{"compound": "Sn2Ni9Ge", "space_group": "P4/mmm", "method": "r2SCAN", "PDOS(EF) of nickel 3d orbitals per eV per atom of Ni": 0.59, "PDOS(EF) of tin 5s orbitals per eV per atom of Sn": 0.006, "PDOS(EF) of tin 5p orbitals per eV per atom of Sn": 0.066, "PDOS(EF) of germanium 4s orbitals per eV per atom of Ge": 0.001, "PDOS(EF) of germanium 4p orbitals per eV per atom of Ge": 0.066}